DFT results

NbTi2Zn [P4/mmm] by r2SCAN → maximum ρλ over the transport axes 50.2 ×10⁻¹⁶ Ω m²
CuLaNi4 [P-6m2] by r2SCAN → maximum ρλ over the transport axes 17.5 ×10⁻¹⁶ Ω m², spin polarization of the current 27 %
Rh2Pd4Pt5 [C2/m] by r2SCAN → maximum ρλ over the transport axes 10.1 ×10⁻¹⁶ Ω m², spin polarization of the current 21 %
CoLa2Mg [C2/m] by r2SCAN → maximum ρλ over the transport axes 34.3 ×10⁻¹⁶ Ω m²
Cu3S2Te2 [C2/m] by r2SCAN → maximum ρλ over the transport axes 32.3 ×10⁻¹⁶ Ω m²
NiPaS5U2 [Cmc21] by r2SCAN → maximum ρλ over the transport axes 445 ×10⁻¹⁶ Ω m², spin polarization of the current -49 %
Ga2VZr2 [P4/mbm] by r2SCAN → maximum ρλ over the transport axes 80.1 ×10⁻¹⁶ Ω m²
AsLaPt3 [P4/nmm] by r2SCAN → maximum ρλ over the transport axes 22.0 ×10⁻¹⁶ Ω m²
GaScSn2 [P4/mmm] by r2SCAN → maximum ρλ over the transport axes 15.6 ×10⁻¹⁶ Ω m²
Rh3V2 [Immm] by r2SCAN → maximum ρλ over the transport axes 19.5 ×10⁻¹⁶ Ω m²
Pd4Pt [I4/m] by r2SCAN → maximum ρλ over the transport axes 7.19 ×10⁻¹⁶ Ω m², spin polarization of the current 4 %
GaAl14Si [Amm2] by r2SCAN → maximum ρλ over the transport axes 7.45 ×10⁻¹⁶ Ω m²
CaMg3Ni2 [P6/mmm] by r2SCAN → maximum ρλ over the transport axes 16.6 ×10⁻¹⁶ Ω m²
BaIrAl3 [Imma] by r2SCAN → maximum ρλ over the transport axes 65.9 ×10⁻¹⁶ Ω m²
FeCo [Amm2] by r2SCAN → maximum ρλ over the transport axes 9.44 ×10⁻¹⁶ Ω m², spin polarization of the current 67 %
IrRhW2 [Pmmm] by r2SCAN → maximum ρλ over the transport axes 9.35 ×10⁻¹⁶ Ω m²
Ca2GaZn [P4/mmm] by r2SCAN → maximum ρλ over the transport axes 16.0 ×10⁻¹⁶ Ω m²
S3ScZr [P-6c2] by r2SCAN → maximum ρλ over the transport axes 90.2 ×10⁻¹⁶ Ω m²
Cu4GaPt [P-3m1] by r2SCAN → maximum ρλ over the transport axes 8.76 ×10⁻¹⁶ Ω m²
GdMg3PtRu2Y2 [Amm2] by r2SCAN → maximum ρλ over the transport axes 76.3 ×10⁻¹⁶ Ω m²
MgRh6Y5 [Immm] by r2SCAN → maximum ρλ over the transport axes 23.2 ×10⁻¹⁶ Ω m²
Cu2GaNi6 [P42/mnm] by r2SCAN → maximum ρλ over the transport axes 10.4 ×10⁻¹⁶ Ω m², spin polarization of the current 62 %
Mo2NbTa6 [C2/m] by r2SCAN → maximum ρλ over the transport axes 12.7 ×10⁻¹⁶ Ω m²
Al3Cu2HfIrZr2 [Amm2] by r2SCAN → maximum ρλ over the transport axes 21.7 ×10⁻¹⁶ Ω m²
BaHf4S8 [R-3m] by r²SCAN+rVV10 → maximum ρλ over the transport axes 373 ×10⁻¹⁶ Ω m²
BiNTi2 [P63/mmc] by r2SCAN → maximum ρλ over the transport axes 15.6 ×10⁻¹⁶ Ω m²
Au6Cu2Zn [C2/m] by r2SCAN → maximum ρλ over the transport axes 13.9 ×10⁻¹⁶ Ω m²
SrZn11 [I41/amd] by r2SCAN → maximum ρλ over the transport axes 27.4 ×10⁻¹⁶ Ω m²
Ga2InZn2 [I4/mmm] by r2SCAN → maximum ρλ over the transport axes 17.5 ×10⁻¹⁶ Ω m²
InLaPt4 [Cmmm] by r2SCAN → maximum ρλ over the transport axes 20.2 ×10⁻¹⁶ Ω m²
As5La6S [C2/m] by r²SCAN+rVV10 → maximum ρλ over the transport axes 43.0 ×10⁻¹⁶ Ω m²
Li2CaSi [Pmmn] by r2SCAN → maximum ρλ over the transport axes 188 ×10⁻¹⁶ Ω m²